Simulation summary

Q: What does r2SCAN+D3(BJ) give for a (0 0 1)-oriented surface of RhSiTa (Pnma, No. 62) (film thickness 10.9 Å)?
A: The specific surface energy is 3.5 J/m^2.

Q: What does optB88-vdW give for a (0 1 0)-oriented surface of AuPd₅ (C2/m, No. 12) (film thickness 12.4 Å) (remark: doubtful: it includes the strain energy of another functional's geometry)?
A: The specific surface energy is 1.9 J/m^2.

Task: estimate the rev-vdW-DF2 result for a (1 0 1)-oriented surface of Ir₅NbTa₄ (P4/mmm, No. 123) (film thickness 11.3 Å) (remark: doubtful: it includes the strain energy of another functional's geometry).
Answer: specific surface energy 3.2 J/m^2

Task: estimate the hybrid DFT (HSE06) result for a (0 1 0)-oriented surface of Al₃PtRu₂ (Cmmm, No. 65) (film thickness 12.6 Å) (remark: doubtful: it includes the strain energy of another functional's geometry).
Answer: specific surface energy 2.6 J/m^2

Q: What does DFT (r2SCAN) give for a (0 0 1)-oriented surface of LaPd₄Sn₂ (P4₂/mnm, No. 136) (film thickness 4.2 Å)?
A: The specific surface energy is 1.1 J/m^2.

Task: estimate the SevenNet-0 (machine-learned potential) result for a (1 0 0)-oriented surface of GaSe₂Tl (I4/mcm, No. 140) (film thickness 8.0 Å).
Answer: specific surface energy 0.1 J/m^2

Q: What does DFT (r2SCAN) give for the (100) surface of AuAsO4 (I-4) (6.0 Å film)?
A: The specific surface energy is 0.5 J/m^2.

Q: What does DFT (r2SCAN) give for a (0 1 0)-oriented surface of HgSTe₃Zn₃ (Amm2, No. 38) (film thickness 21.2 Å)?
A: The specific surface energy is 0.3 J/m^2.